DFT results

With PBE0-D3(BJ) on r2SCAN+rVV10 geometries, we obtain for the reaction In-O + NH3 → In-NH2 + H-O of one molecule with one In-O bond in amorphous-phase In2O3 (reaction at one typical 2.16 Å bond, where the attacked In has 6 O ligands and the departing O binds 4 In at 100°, 110° and 127° to that bond) (remark: not checked against measurements; a learned potential made the glass; other bonds change too; the search is unsure in glasses with a metal) an E(pre-reaction complex) − E(empty glass) − E(free molecule) of 1.90 eV.
With LDA, we obtain for Zr-substituted perovskite PbTiO3 (1 Zr on Ti sites per 8 formula units) (unstressed P4mm cell, pseudocubic setting a ≤ b ≤ c, monodomain, constant strain, 0 K) (remark: the same calculation in r2SCAN+rVV10 missed its lab check; functionals give different forms of the perovskite cell; the cell is polar, so this may be a frozen ferroelectric's response) a differential permittivity along b averaged over fields from −1 to +1 MV/cm of 183, an electric-field-induced polarisation in the b direction under 1 MV/cm of 16.13 μC/cm² and an energy stored per unit volume in a 1 MV/cm field parallel to b of 7.78 J/cm³.
With r2SCAN+rVV10, we obtain for the reaction MeOH → OMe* + H* (dissociative adsorption) on (2×1) oxygen-covered W(110) surface at half-monolayer coverage in threefold sites (1.13 nm² simulation cell) a Bader charge of reacting W (TS) of 0.41 e and a Bader charge of reacting H (TS) of 0.64 e.
With HSE06, we obtain for interstitial Pt in corundum-type gallium oxide (remark: a lower state may be missing; spin-orbit coupling matters here, and is left out; less sure for a partly filled d or f shell; the host's gap may be too narrow; this method missed its lab check) a transition level (2+/0) above E_v of 3.40 eV and a transition level (2+/0) below E_c of 1.24 eV.